First-principles data

RPBE//r2SCAN+rVV10 gives the reaction SiCl2* → SiCl* + Cl* (decomposition of an adsorbed fragment; the group's Cl moves to a surface Si atom that is two bonds from its site) bridging the two atoms of one dimer (Si and Si) on otherwise clean pseudomorphic Si0.5Ge0.5(001)-2×1 on Si (−2.0% in-plane strain) (2.36 nm² surface cell) (remark: r2SCAN+rVV10 missed its lab check on barriers; one random arrangement of the alloy) an activation energy of 0.49 eV and a reverse barrier of 0.46 eV.

rev-vdW-DF2//r2SCAN+rVV10 predicts that the etch step (*Si)2(*SiH)Si(OCH3) + HF(g) → (*Si)2SiF(OCH3) + *SiH2 (HF breaking the Si-Si dimer bond) on Si(100)(2×1) with two H atoms per dimer (one on each Si) (1.18 nm² surface cell) (remark: r2SCAN+rVV10 missed its lab check on barriers) has an Ea (from the adsorbed state) of 1.51 eV, an energy of the transition state with respect to the infinitely separated reactants of 1.05 eV and a reverse barrier of 2.40 eV.

r2SCAN+rVV10 gives the etch step CCl4(g) → CCl (on 4 Ta) + 3 Cl (each on 3 Ta) (CCl4 breaking its C-Cl bond) on bare Ta(110) (1.23 nm² cell) (remark: not checked against measurements; no saddle was found) an activation energy from the initial state of 0.00 eV.

HSE06-D3(BJ)//r2SCAN+rVV10 gives the reaction O-H* + CoCp(CO)2 → O-Co(CO)2* + CpH (CoCp(CO)2 = dicarbonyl(cyclopentadienyl)cobalt) on a-SiO2 with a surface OH coverage of 4.1 per nm² (1.45 nm² supercell) (remark: r2SCAN+rVV10 missed its lab check on barriers; a lower path may exist; one patch of a glass that a learned potential made; other bonds change too; the slab has a lower form) an activation barrier relative to the adsorbed state of 1.99 eV and an energy of the transition state with respect to the separated reactants of 1.05 eV.

RPBE//r2SCAN+rVV10 predicts that the reaction BuPO3H2 → C4H10O3P* + H* (by C-H scission; BuPO3H2 = butylphosphonic acid) on clean copper (111) surface (1.48 nm² supercell) (remark: r2SCAN+rVV10 missed its lab check on barriers) has an activation barrier relative to the adsorbed state of 1.98 eV and an energy of the transition state with respect to the separated reactants of 2.20 eV.

ωB97M-V//r2SCAN+rVV10 gives the ligand transfer F* + AlCl(CH3)2 → CH3* + AlFCl(CH3), which hands CH3 to a top Hf atom (originally bonded to 5 F and 3 O; already with 1 CH3 in place of as many F) on fluorinated m-HfO2(-111), F areal density 18.3 × 10¹⁴ cm⁻² (1.31 nm² surface cell) (remark: r2SCAN+rVV10 missed its lab check on barriers; a higher saddle may lie on the way; a lower path may exist; a surface atom is also pulled from its site; the barrier may be largely the molecule's release from another site; the starting surface has a lower form; the surface is metastable, as it has a lower form) an Ea from the adsorbed state of 1.50 eV, an ETS − E_separated reactants of -0.05 eV and an Ea,rev (from the adsorbed products) of 0.93 eV.

HSE06-D3(BJ)//r2SCAN+rVV10 with a CCSD(T) cluster correction predicts that the etch step (*Ge)3GeH + H2O(g) + NH3(g) → (*Ge)3Ge(OH) + H2(g) + NH3(g) (H2O replacing H, with NH3 as the proton's relay) on Ge(111), with one H on each top Ge atom (1.25 nm² cell) (remark: r2SCAN+rVV10 missed its lab check on barriers) has an Ea (from the adsorbed state) of 1.74 eV, an energy of the transition state with respect to the infinitely separated reactants of 1.25 eV and a reverse barrier height measured from the adsorbed product state of 1.47 eV.

rev-vdW-DF2//r2SCAN+rVV10 gives the reaction Al(CH3)3(g) + H* → Al(CH3)2* + CH4(g) (exchange with a surface group; the two bonds swap partners) at a surface C atom on hydrogen-covered (000-1) surface of 4H-SiC (0.98 nm² supercell) (remark: not checked against measurements) an activation energy Ea measured from the adsorbed state of 1.34 eV, a barrier height measured from the separated reactants of 0.88 eV, an Ea,rev (from adsorbed products) of 1.73 eV and an overall energy barrier including desorption (largest rise from any state to a subsequent one) of 1.34 eV.

r2SCAN+rVV10 predicts that the etch step CF4(g) → CF3 (on 1 Ga and 1 N) + F (on 1 Ga) (CF4 breaking its C-F bond) on adsorbate-free GaN(10-10) (0.99 nm² surface cell) (remark: not checked against measurements) has an Ea (from the adsorbed state) of 1.69 eV, an energy of the transition state with respect to the infinitely separated reactants of 1.37 eV, a reverse barrier of 4.26 eV and a largest energy rise from any state to a later one on the reaction profile (overall barrier) of 1.69 eV.

optB88-vdW//r2SCAN+rVV10 gives the reaction SiMe3(NHSiMe3) → hmds* + H* (by N-H scission, with the H going to the surface's N; SiMe3(NHSiMe3) = hexamethyldisilazane) on clean (100) surface of TiN (1.16 nm² supercell) (remark: r2SCAN+rVV10 missed its lab check on barriers) an activation barrier relative to the adsorbed state of 0.98 eV and an energy of the transition state with respect to the separated reactants of 0.00 eV.

optB88-vdW//r2SCAN+rVV10 predicts that the reaction SiMe2(NMe2)2 → SiMe2(NMe2)* + NMe2* (SiMe2(NMe2)2 = bis(dimethylamino)dimethylsilane) on hydroxylated m-ZrO2(-111) with 4.5 bridging OH/nm² (1.33 nm² supercell) (remark: r2SCAN+rVV10 missed its lab check on barriers; a lower path may exist; includes a rearrangement of the surface) has an activation barrier relative to the adsorbed state of 1.71 eV.

optB88-vdW//r2SCAN+rVV10 predicts that the reaction O-H* + MoCp2H2 → O-MoH(C5H5)2* + H2 (MoCp2H2 = bis(cyclopentadienyl)dihydridomolybdenum) on beta-Si3N4 (0001) with 6.0 OH and 6.0 NH groups per nm² (1.50 nm² supercell) (remark: r2SCAN+rVV10 missed its lab check on barriers; the slab has a lower form) has an activation barrier relative to the adsorbed state of 1.52 eV and an energy of the transition state with respect to the separated reactants of 0.56 eV.

RPBE//r2SCAN+rVV10 gives the reaction HfCpCl3 → C5H4Cl3Hf* + H* (by C-H scission; HfCpCl3 = trichloro(cyclopentadienyl)hafnium) on bare Mo(110) (1.12 nm² cell) (remark: r2SCAN+rVV10 missed its lab check on barriers; a lower path may exist; other bonds change too; the adsorbed molecule has a nearly broken bond) an activation barrier relative to the adsorbed state of 0.66 eV.

HSE06-D3(BJ)//r2SCAN+rVV10 gives the etch step *AlF2 + *O + HF(g) + H2O(g) → *AlF2-F + *O-H + H2O(g) (HF splitting its H-F bond over AlF2 and O, with H2O as the proton's relay) on Al2O3 (amorphous, F coverage 7.2 nm⁻²) (starting bonds around the site's Al atom, in Å: r(Al–F) = 1.65 and 1.72, r(Al–O) = 1.79 and 1.82, lateral cell area 1.11 nm²) (remark: not checked against measurements; a higher saddle may lie on the way; one patch of a glass that a learned potential made; one site of one small amorphous model; other bonds change too; the barrier may be largely the molecule's release from another site; the saddle covers only a later part of the step; the surface is metastable, as it has a lower form) an Ea (from the adsorbed state) of 0.71 eV and an energy of the transition state with respect to the infinitely separated reactants of -1.44 eV.

optB88-vdW//r2SCAN+rVV10 predicts that the reaction HfCl4 → HfCl3* + Cl* on bare Ir(111) (1.02 nm² cell) (remark: r2SCAN+rVV10 missed its lab check on barriers) has an activation barrier relative to the adsorbed state of 0.42 eV and an energy of the transition state with respect to the separated reactants of -1.29 eV.

RPBE//r2SCAN+rVV10 predicts that the reaction EtOH → OEt* + H* (by O-H scission; EtOH = ethanol) on clean platinum (111) surface (1.07 nm² supercell) (remark: r2SCAN+rVV10 missed its lab check on barriers; its electronic state is in doubt) has an activation barrier relative to the adsorbed state of 0.95 eV and an energy of the transition state with respect to the separated reactants of 1.13 eV.

HSE06-D3(BJ)//r2SCAN+rVV10 gives the reaction P (adatom) + Si (top layer) → P (top layer) + Si (adatom) (an adatom's exchange into the top layer) on clean Si(001)-(2×1) under +3.0% biaxial strain (2.51 nm² surface cell) (remark: not checked against measurements; a bare dimer is flat rather than buckled in some state; a structure isn't fully relaxed; its electronic state is in doubt; on this stretched face a flat dimer may be lower) an activation energy of 1.05 eV and a reverse barrier of 1.33 eV.

RPBE//r2SCAN+rVV10 predicts that the reaction HfCpCl3 → HfCl3* + C5H5* (HfCpCl3 = trichloro(cyclopentadienyl)hafnium) on bare C54-phase TiSi2(001) (1.57 nm² supercell) (remark: r2SCAN+rVV10 missed its lab check on barriers; a higher saddle may lie on the way; includes a rearrangement of the surface; other bonds change too; the slab has a lower form) has an activation barrier relative to the adsorbed state of 0.56 eV.

RPBE//r2SCAN+rVV10 predicts that the reaction Sc (adatom) + Ga (top layer) → Sc (top layer) + Ga (adatom) (an adatom's exchange into the top layer) on clean (11-20) surface of GaN (1.14 nm² surface cell) (remark: not checked against measurements) has an activation barrier relative to an intermediate of 0.05 eV and a reverse barrier of 1.87 eV.

RPBE//r2SCAN+rVV10 predicts that the reaction C6H13S* → C6H13* + S* at a full inhibitor layer of hexanethiol (bound by HexSH → C6H13S* + ½ H2; 5.7 per nm²) on clean ruthenium (0001) surface (1.57 nm² supercell) (remark: r2SCAN+rVV10 missed its lab check on layers' densities and losses) has an activation barrier of 0.89 eV.

r2SCAN+rVV10 gives the etch step *TiF + *F → TiF2(g) (the Ti is an adatom, and takes F from the terrace) on Ti(0001) whose terrace holds 7.6 F atoms per nm² (1.19 nm² surface cell) (remark: not checked against measurements; r2SCAN+rVV10's magnetism here may be an artefact; the initial surface has a lower form) an activation energy of 0.61 eV.